Formula & Space group & System & Theory & Remark & Result \\
\hline
baddeleyite-type hafnium oxide & - & substitutional Nb on the Hf site paired with substitutional Si on the Hf site (Nb$_\text{Hf}$–Si$_\text{Hf}$), charge +1, atom: O with 1 Si at 1.70 Å and 3 Hf at 2.38 to 2.79 Å, 1.7 Å from the defect & r²SCAN & - & ground-state q$_{Bader}$(O) -1.51 e; Bader charge difference Δq of O (defective minus pristine crystal) -0.16 e \\
monoclinic ZrO2 & P21/c & Ta on Zr's site next to a vacancy of O, charge -1, on the O site with 4 Zr at 2.15 to 2.27 Å & r²SCAN & the vacancy's electrons may be shared out unevenly & Bader atomic charge at a single O site (distance to defect centre: 2.0 Å) -1.29 e; Bader atomic charge at a single O site (distance to defect centre: 2.2 Å) -1.35 e; Bader atomic charge at a single O site (distance to defect centre: 2.3 Å) -1.36 e; Bader atomic charge at a single Zr site (distance to defect centre: 2.5 Å) 2.33 e; Bader atomic charge at a single Zr site (distance to defect centre: 2.6 Å) 2.37 e; Bader atomic charge at a single O site (distance to defect centre: 2.6 Å) -1.28 e \\
OH-terminated α-cristobalite SiO$_2$(101) bearing 4.9 single Si–OH groups per square nanometer & - & surface O atom (bonded to H and Si, and to Sr of the adsorbate; 0.4 Å below the adsorbate-free surface's top heavy atom) beside intact adsorbed SrCp2, coverage 0.61 per nm² & r²SCAN on r²SCAN+rVV10 geometries & - & ground-state partial charge on O from Bader analysis -1.53 e; O Bader charge (core-hole state, incl. hole charge) -0.92 e \\